Computed values

Compound	Space group	Case	Functional	Workfunction [eV]	expt.
Nd2BiO2	P-3m1	(10-10) slab	r2SCAN+rVV10	3.19	-
KCo2Al8Si	Cmmm	(110) slab, treated as non-magnetic	r²SCAN	3.41	-
Ba2Pd	I4_1/amd	(100) slab	GGA-PBEsol	2.41	-
RuRh3	R-3m	(10-17) slab	GGA-PBEsol	4.98	-
MnNi4Ga2Al	R-3m	(01-15) surface	r²SCAN	4.42	-
Y4InAlSi4	P4/m	(120) slab	r²SCAN	4.00	-
Hf6O	R-3	(2-1-13) slab	r²SCAN	3.98	-
Tm3S4	Cmmm	(100) slab	r2SCAN+rVV10	3.60	-
Ti2Nb3MoC6	C2/m	(10-1) slab	r²SCAN	3.72	-
Sr3LaO4	Pm-3m	(110) slab	r²SCAN	2.41	-
SrRu2Rh2B4	P-4	(100) slab	r²SCAN	3.11	-
BaTaO3	Pm-3m	(110) slab	r²SCAN	3.17	-
TiNi3	P6_3/mmc	(10-13) slab, treated as non-magnetic	r²SCAN	4.49	-
Y2Co2C3	P-4m2	(110) surface	r²SCAN	3.44	-
CaMnB4	Pbam	(041) slab	r²SCAN	3.84	-
W5Al3	P4/mmm	(110) surface	r²SCAN	4.89	-
niobium nitride	P-62m	(10-11) slab	r²SCAN	3.91	NbN (phase not stated): work function 3.92 eV
Ta2W3Si10	C2/m	(110) slab	r²SCAN	4.01	-
AgSn2SbTe2Se2	Cmmm	(100) slab	r2SCAN+rVV10	4.38	-
Os4GaSi3	P4/mmm	(103) slab	GGA-PBEsol	4.97	-
K6O	P-3m1	(11-23) slab	r²SCAN	2.15	-
TiNb2	P2_1/m	(110) slab	r2SCAN+rVV10	4.34	-
Na4Ag2O	P4/nmm	(101) slab	r²SCAN	2.54	-
Ga8Ge	Fmmm	(131) surface	r²SCAN	4.29	-
Ca4Nd2Sn2CO	P4/mmm	(001) slab	r²SCAN	2.06	-
SnAs2	Pnnm	(021) slab	r²SCAN	4.83	-
TaVRe2	Fm-3m	(211) slab	r²SCAN	4.15	-
TiSe7	P21/m	(100) surface	r2SCAN+D4	4.95	-
W7N	I4/m	(316) slab	r²SCAN	4.34	-
YZnSi	P63/mmc	(10-13) surface	r²SCAN	3.65	-
Mg6Pd3Sn	C2/c	(10-2) surface	r²SCAN	3.89	-
TaB	I41/amd	(110) surface	r²SCAN	4.31	TaB (Cmcm): work function 2.9 eV